DFT results

Compound & Space group & System & Functional & Remark & Result \\
\hline
Al3V & I4/mmm & interstitial Al, D022 structure & r2SCAN & not checked against measurements; uses lower magnetic states in which it wasn't relaxed & migration volume in the basal plane 2.0 Å3; in-plane attempt frequency ν* (Vineyard), basal plane 3.9 THz; unstable-mode frequency (magnitude) at the saddle point for a jump in the ab plane 3.0 THz \\
Cu$_{3}$Al & Pmmn, No. 59 & copper vacancy (VCu), with lattice parameters ordered a < b & r2SCAN & not checked against measurements & pressure derivative of the migration enthalpy, ∂H$_{m}$/∂p, for hops along b 2.2 Å3; harmonic transition state theory (hTST) attempt frequency for jumps along b 7.4 THz; absolute value of the imaginary vibrational frequency of the transition state for the hop along b 2.6 THz \\
Al$_{8}$Mo$_{3}$ & C2/m, No. 12 & aluminum vacancy (VAl), beta = 101° & r2SCAN & not checked against measurements & migration volume ΔV$_{m}$ (∥ a) 2.1 Å3; Vineyard attempt frequency along a 9.5 THz; modulus of the transition state's imaginary vibrational frequency for the jump along the a axis 4.7 THz \\
NiSi$_{2}$ (nickel disilicide) & Fm$\bar{3}$m, No. 225 & paired Ni and Si vacancies & r2SCAN & not checked against measurements & migration volume -8.9 Å3; magnitude of the unstable-mode frequency at the saddle point 4.3 THz \\
Zr$_{3}$Al & Pm$\bar{3}$m, No. 221 & aluminum interstitial (Al$_{\mathrm{i}}$) & r2SCAN & not checked against measurements & migration volume -0.2 Å3; attempt frequency from Vineyard theory 2.8 THz; magnitude of the unstable-mode frequency at the saddle point 1.7 THz \\
Ni$_{2}$Al$_{3}$ & P$\bar{3}$m1, No. 164 & paired Ni and Al vacancies & r2SCAN & not checked against measurements; a lower path may exist & activation volume of migration along the c axis -2.0 Å3; Vineyard prefactor of the jump rate, c-axis hop 100 THz; absolute value of the imaginary vibrational frequency at the transition state for the jump along the c axis 3.0 THz \\
Pt2Al3 & P-3m1 & Pt on Al's site paired with one Al vacancy & r2SCAN & not checked against measurements; its lowest form is 2 × Al vacancy plus Pt interstitial; a lower path may exist & activation volume of migration along the c axis 2.8 Å3; Vineyard prefactor of the jump rate, c-axis hop 13 THz; absolute value of the imaginary vibrational frequency at the transition state for the jump along the c axis 4.6 THz \\
CaSi & Cmcm & Ca on Si's site paired with one Si vacancy & r2SCAN & not checked against measurements; a lower path may exist; uses lower magnetic states in which it wasn't relaxed & migration volume ΔV$_{m}$ (∥ a) 26.1 Å3; Vineyard attempt frequency along a 8.0 THz; modulus of the transition state's imaginary vibrational frequency for the jump along the a axis 2.6 THz \\